Simulation summary

## ZnMg₅O₆ (space group C2/m), (100) surface, slab thickness = 6.4 Å
LDA results
ionization energy: 5.32 eV

## Cs3RbWSeO6 (space group P3)
GGA-PBE results
remark: doubtful: it includes the strain energy of another functional's geometry
formation enthalpy: -1.60 eV atom⁻¹

## TaWMoN3 (space group P3m1), neutral Ta vacancy, 24-atom cell
GGA-PBEsol results
mean density of states in a window of roughly ±0.4 eV centred on EF: 0.356 states/eV per atom

## NiCuS₂ (space group P3m1), Mn-on-Ni substitution (site 3 of 3), 1 out of 9
GGA-PBE results
remark: doubtful
total spin magnetic moment of the cell: 1.692 Bohr magnetons

## In₄CdAs₄S (space group R3m), (112̄0) surface, slab thickness = 4.3 Å
PBE+D3(BJ) results
remark: doubtful: it includes the strain energy of another functional's geometry
specific surface energy: 0.52 J/m²

## ordered Si₀.₅Ge₀.₃₇₅Sn₀.₁₂₅ (space group P3m1), Pb-on-Sn substitution, 1 out of 4
GGA-PBEsol results
a: 3.990 Å
cell parameter along the c axis: 13.19 Å
⟨dNN⟩ (dopant site, 4-fold coordination): 2.583 Å
volume change per atom: 0.488 %

## MgGeTi₂O₆ (space group R3)
WC results
CBM effective mass: 2.38 m0

## GaIn₃Te₂SeS, sheet
r²SCAN results
ionization energy: 5.92 eV

## CrTiO₄ (space group Pmn2₁), (100) surface, slab thickness = 8.7 Å
GGA-PBEsol results
magnetic moment per atom: 0.33 μ_B/atom

## Zn₂MgSi₃N₆ (space group P31m)
GGA-PBE results
isotropic shear modulus μ (Hill approximation): 89.49 GPa
Hill-averaged Young's modulus: 226.1 GPa
highest phonon frequency at q = 0 for the cell used in the calculation: 1001 cm⁻¹
mixing energy relative to ZnSiN₂ and MgSiN₂ in the P3m1 structure: -7.869 meV per atom

## Cs₂GeCS (space group P6̄m2)
PBE+D3(BJ) results
remark: doubtful
mean density of states in a window of roughly ±0.2 eV centred on EF: 0.584 states/eV per atom

## Sn₂Pb₃SSe₄ (space group R3m), (112̄0) surface, slab thickness = 4.2 Å
r²SCAN results
ionization energy: 4.80 eV